Simulation summary

- Ir3Cu [P4/mmm]: SevenNet-0 (machine-learned potential) formation energy 0.10 eV per atom
- La3Pd3Ge [Imm2], (010) surface, 4.3 Å film: HSE06 calculated bandgap energy 0.00 eV
- ordered In₀.₇₅Al₀.₂₅As₀.₂₅Sb₀.₇₅ [P3m1], Cd atom occupying an Al lattice site, substituted fraction x = 1/4: r2SCAN energy of substitution 0.21 eV
- intermetallic VCr [Cmmm], (010) surface, 6.2 Å thin film: r²SCAN+rVV10 (remark: doubtful: it includes the strain energy of another functional's geometry) E_surf 3.37 J/m^2